compound & case & method & remark & result \\
\hline
clean TiN (100) facet & reaction Ru(cymene)(chd) → Ru(cymene)* + chd* (Ru(cymene)(chd) = (1,3-cyclohexadiene)(p-cymene)ruthenium) at a full inhibitor layer of butanethiol (bound by BuSH → C4H9S* + ½ H2; 5.6 per nm²), less one molecule per cell,, 1.78 nm² cell, gas at 10 Pa & transition-state theory on rev-vdW-DF2//r2SCAN+rVV10 & not checked against measurements; from a constrained structure, not a true saddle; the final products' energy is unknown; the reference layer relaxed to a lower form; with estimated vibrations & log10 of the net rate per site in s⁻¹, ignoring competing reactions (150 °C) -102.7; log10 of the net rate per site in s⁻¹, ignoring competing reactions (250 °C) -83.5; log10 of the net rate per site in s⁻¹, ignoring competing reactions (350 °C) -70.5 \\
amorphous HfO2 with 6.7 OH per nm² & reaction O-H* + ZnEt2 → O-ZnEt* + C2H6 (ZnEt2 = diethylzinc) at a full inhibitor layer of aniline (bound by aniline + OH* → C6H6N* + H2O; 4.2 per nm²), less one molecule per cell,, 1.19 nm² cell, gas at 10 Pa & transition-state theory on ωB97M-V//r2SCAN+rVV10 & not checked against measurements; one patch of a glass that a learned potential made; with estimated vibrations & log10 of the net rate per site in s⁻¹, ignoring competing reactions (150 °C) 1.4; log10 of the net rate per site in s⁻¹, ignoring competing reactions (250 °C) 0.9; log10 of the net rate per site in s⁻¹, ignoring competing reactions (350 °C) 0.5 \\
a-SiO2 (4.1 OH/nm²) & reaction O-H* + Y(MeCp)3 → O-Y(MeCp)2* + MeCpH (Y(MeCp)3 = tris(methylcyclopentadienyl)yttrium) at a full inhibitor layer of (dimethylamino)trimethylsilane (bound by SiMe3(NMe2) + H* → SiC3H9* + C2H7N; 2.8 per nm²), 1.45 nm² cell, gas at 10 Pa & transition-state theory on rev-vdW-DF2//r2SCAN+rVV10 & not checked against measurements; a product has no bond to the surface, and might desorb; a spectator ligand has slipped on or left its metal; one patch of a glass that a learned potential made; other bonds change too; the slab has a lower form; with estimated vibrations & log10 of the net rate per site in s⁻¹, ignoring competing reactions (150 °C) -34.3; log10 of the net rate per site in s⁻¹, ignoring competing reactions (250 °C) -28.3; log10 of the net rate per site in s⁻¹, ignoring competing reactions (350 °C) -24.2 \\
clean Ru(0001) surface & reaction Cu(hfac)2 → Cu(hfac)* + hfac* (Cu(hfac)2 = bis(hexafluoroacetylacetonato)copper), 1.57 nm² cell, gas at 10 Pa & transition-state theory on optB88-vdW//r2SCAN+rVV10 & r2SCAN+rVV10 missed its lab check on sticking probabilities; a higher saddle may lie on the way; an unconfirmed saddle; crowded by its periodic images; the adsorbed molecule has a nearly broken bond; the product can fall back, so it assumes a further step that takes 1 s; with estimated vibrations & log10 of the net rate per site in s⁻¹, ignoring competing reactions (150 °C) -5.6; log10 of the net rate per site in s⁻¹, ignoring competing reactions (250 °C) -4.3; log10 of the net rate per site in s⁻¹, ignoring competing reactions (350 °C) -3.4; log10 of the net rate per site in s⁻¹, ignoring competing reactions (450 °C) -2.7 \\
bare W(110) & reaction HfCp2Cl2 → C10H9Cl2Hf* + H* (by C-H scission; HfCp2Cl2 = dichlorobis(cyclopentadienyl)hafnium) at a full inhibitor layer of butanethiol (bound by BuSH → C4H9S* + ½ H2; 6.1 per nm²), less one molecule per cell,, 1.48 nm² cell, gas at 10 Pa & transition-state theory on r2SCAN+rVV10 & not checked against measurements; assumes that the H is carried off; the inhibitors move aside, over an unknown barrier; the reference layer relaxed to a lower form; with estimated vibrations & log10 of the net rate per site in s⁻¹, ignoring competing reactions (150 °C) -23.4; log10 of the net rate per site in s⁻¹, ignoring competing reactions (250 °C) -19.3; log10 of the net rate per site in s⁻¹, ignoring competing reactions (350 °C) -16.5 \\
Si(100)-(2×1):H with one H per dimer atom & reaction Hf(OiPr)4 → HfC12H28O4(H)* (in which the surface's Si-H bond parts, with what it took from the surface in brackets; Hf(OiPr)4 = tetraisopropoxohafnium), 2.36 nm² cell, gas at 10 Pa & transition-state theory on r2SCAN+rVV10 & this method missed its lab check on sticking probabilities; other bonds change too; the product can fall back, so it assumes a further step that takes 1 s; with estimated vibrations & log10 of the net rate per site in s⁻¹, ignoring competing reactions (150 °C) -11.5; log10 of the net rate per site in s⁻¹, ignoring competing reactions (250 °C) -12.5; log10 of the net rate per site in s⁻¹, ignoring competing reactions (350 °C) -13.2; log10 of the net rate per site in s⁻¹, ignoring competing reactions (450 °C) -13.7 \\
clean Cu(111) surface & reaction HfCp2Me2 → HfC11H13* + CH3* (HfCp2Me2 = bis(cyclopentadienyl)dimethylhafnium) at a full inhibitor layer of acetylacetone (enol) (bound by Hacac → C5H7O2* + ½ H2; 2.7 per nm²), less one molecule per cell,, 1.48 nm² cell, gas at 10 Pa & transition-state theory on rev-vdW-DF2//r2SCAN+rVV10 & not checked against measurements; a lower path may exist; from a constrained structure, not a true saddle; the inhibitors move aside, over an unknown barrier; the product can fall back, so it assumes a further step that takes 1 s; with estimated vibrations & log10 of the net rate per site in s⁻¹, ignoring competing reactions (150 °C) -11.7; log10 of the net rate per site in s⁻¹, ignoring competing reactions (250 °C) -12.2; log10 of the net rate per site in s⁻¹, ignoring competing reactions (350 °C) -12.5 \\
disordered RuO2 layer on Ru(0001), with 3.8 OH per nm² (a model of ruthenium's native oxide) & reaction HfCl4 → HfCl3* + Cl* at a full inhibitor layer of 3-hexyne (bound by hexyne → C6H10*; 0.6 per nm²), 1.57 nm² cell, gas at 10 Pa & transition-state theory on rev-vdW-DF2//r2SCAN+rVV10 & not checked against measurements; its electronic state is in doubt; one patch of a glass that a learned potential made; the product can fall back, so it assumes a further step that takes 1 s; with estimated vibrations & log10 of the net rate per site in s⁻¹, ignoring competing reactions (150 °C) -3.7; log10 of the net rate per site in s⁻¹, ignoring competing reactions (250 °C) -3.0; log10 of the net rate per site in s⁻¹, ignoring competing reactions (350 °C) -2.5 \\
a-Al2O3 (7.2 OH/nm²) & reaction Mo(CO)6 → Mo(CO)5* + CO at a full inhibitor layer of trimethoxy(phenyl)silane (bound by SiPh(OMe)3 + H* → SiC8H11O2* + CH4O; 1.8 per nm²), 1.11 nm² cell, gas at 10 Pa & transition-state theory on r2SCAN+rVV10 & not checked against measurements; one patch of a glass that a learned potential made; the slab has a lower form; with estimated vibrations & log10 of the net rate per site in s⁻¹, ignoring competing reactions (150 °C) -14.8; log10 of the net rate per site in s⁻¹, ignoring competing reactions (250 °C) -11.9; log10 of the net rate per site in s⁻¹, ignoring competing reactions (350 °C) -10.0 \\